Nb4Mn4Ni4Al3Ga (space group P-43m) by HSE12 -> density of states within about 0.4 eV of the Fermi level 0.470 states/eV per atom
beryllium cadmium selenide (BeCdSe2) (space group Pmn21) by HSE06 -> theoretical band gap 2.39 eV
Ta8In2SnPbC4 (space group Imm2) by r²SCAN -> density 13.50 g/cm³, mean distance to the nearest neighbour 2.390 Å, lattice constant a 3.204 Å, lattice constant b 28.34 Å, lattice constant c 5.556 Å, mean distance from Sn to its 12 nearest neighbours 3.107 Å
cesium lithium iron chloride (Cs2LiFeCl6), slab cut parallel to the (110) plane, ~14 Å thick, outermost Cl replaced by F by PBEsol+DMFT -> largest lasting moment of a d shell in the paramagnet 4.787 μB, largest instantaneous moment of a d shell 4.807 μB
Hf3Si3N8 (space group C2), Ge at the Si position (site 2 of 2), site fraction 1/6 by PBEsol -> substitution energy 1.71 eV
manganese silicide (Mn5Si3) (space group P63/mcm), Co at the Mn position (15-fold site), site fraction 1/20 by r²SCAN -> density of states within about 0.4 eV of the Fermi level 0.583 states/eV per atom, spin polarisation near the Fermi level 2.46 %, largest spin moment on one atom 2.996 μB
Ga5As4Sb (space group I-4m2) by HSE06 -> theoretical smallest direct gap 0.920 eV
GaBNP (space group Pmc21), neutral missing N atom, pure-element reservoirs, 32-atom supercell by r²SCAN -> defect formation energy 2.85 eV